According to PET-OMAD-S (machine-learned potential), PbHfH₆ [No. 12] has a formation enthalpy of 0.03 eV per atom.
At the vdW-DF-cx level, iron arsenide [No. 62] (at the lattice parameters of FeP) shows a maximum site-projected spin moment of 0.548 Bohr magnetons. Experimentally, unstrained FeAs (MnP type) has an ordered moment of 0.5 μB (for Fe, helical magnetic structure).
According to r2SCAN+D3(BJ), bismuth(III) oxide [No. 227] has a calculated minimum direct band gap of 3.039 eV. In experiments on Bi2O3 (β, tetragonal, P-421c), the band gap is 2.58 eV.
At the DFT-PBE level, Sm₂Y₂ZrFe₂₅ [No. 65] shows a formation enthalpy of -0.03 eV per atom.
At the DFT-PBE level, HfScB₂ [No. 26] shows a DOS near E_F (about ±0.2 eV) of 0.655 states/eV per atom.
According to rev-vdW-DF2, AlBN₂ [No. 156] (at p = 8 GPa) has an atomic volume of 7.6 Å^3/atom.
According to DFT-PBEsol, BaTaPO₂ [No. 123] has a formation enthalpy of -2.02 eV per atom.
According to DFT-PBE, Li₂CoTiO₄ [No. 12] has a lattice parameter a of 9.898 Å, a b of 2.942 Å, a unit cell dimension c of 5.118 Å, a mass density of 4.179 g cm⁻³ and an avg. NN distance r_NN of 2.027 Å.
At the rSCAN level, a sheet of BiCl3 shows an E_vac − E_VBM of 8.02 eV.
According to DFT (LDA), CoNiO₂ [No. 10] (+1.2% equibiaxial strain in (001)) has a lattice parameter a of 3.036 Å, a b of 2.798 Å, a unit cell dimension c of 4.055 Å, a mass density of 7.212 g cm⁻³, an avg. NN distance r_NN of 2.028 Å and a minimum first-shell coordination distance d_min of Co of 2.028 Å.
At the PET-MAD-S 1.6 (machine-learned potential) level, Sc₂CN [No. 123] shows a C44 of 135.8 GPa, a VRH Poisson's ratio of 0.212, an isotropic aggregate V_P of 9.067 km s⁻¹, a transverse elastic wave velocity in the polycrystal of 5.481 km s⁻¹ and a θ_D from elastic constants of 788.4 K.
According to DFT-PBEsol, GeBi₂Se₂Te₂ [No. 119] has an atomic volume of 30.1 Å^3/atom.
According to DFT-r2SCAN, a two-dimensional structure of HgSnS₂ (remark: doubtful) has a conduction band minimum below the vacuum level of 4.65 eV.
At the DFT-r2SCAN level, Ga8As5Sb3 [Cm] (remark: doubtful: it includes the strain energy of another functional's geometry) shows a formation enthalpy of -0.34 eV per atom.
At the DFT-r2SCAN level, ordered NiGe₀.₂₅Si₀.₇₅ [No. 146] shows a DOS near E_F (about ±0.2 eV) of 0.313 states/eV per atom.
At the HSE06@PBE level, sodium stannite [No. 19] shows a calculated energy band gap of 3.21 eV.
At the DFT-PBE level, La₂Ru₃Fe₃Si₄ [No. 10] shows an atomic volume of 15.9 Å^3/atom.
At the MACE-MPA-0 (machine-learned potential) level, MAX-phase Nb₂CGe shows a formation enthalpy of -0.56 eV per atom.
At the revPBE level, ScInAl₂N₄ [No. 6] (ε_[010] = +3.6%, uniaxial) shows a calculated energy band gap of 2.11 eV.
At the HSE06@PBE level, NaLiB₂F₈ [No. 38] (+0.5% equibiaxial strain in (010)) shows a calculated energy band gap of 10.43 eV.
At the DFT-PBE level, Ta₂Se₅ [No. 65] (at p = 1 GPa) shows an atomic volume of 28.3 Å^3/atom.
According to DFT-PBEsol, PtPdSi₂ [No. 26] (shear strain of +3% between the [010] and [100] directions) has a DOS near E_F (about ±0.2 eV) of 0.244 states/eV per atom, an energy difference ΔE with respect to the unstrained lattice of 3.579 meV atom⁻¹ and a τ of 2.595 GPa.
At the DFT-PBEsol level, Si₂GeO₆ [No. 21] ((010) in-plane biaxial strain of +2%, no out-of-plane cell relaxation) shows a m_e* of 0.54 mₑ.
At the Stillinger-Weber (force field) level, Zn₃S₂Se [No. 44] (-2% equibiaxial strain in (010)) shows an atomic volume of 20.5 Å^3/atom.